{"formula": "aqueous conversion of [TiOF4]²⁻ (distorted square pyramidal, singlet) to [TiF4(OH)2]²⁻ (octahedral, singlet)", "case": "balancing H2O in the liquid state", "xc": "r2SCAN-D4/SMD//B3LYP-D4 with no outer waters", "remark": "not checked against measurements", "ΔG⦵ at 25 °C [kJ mol⁻¹]": 7.2}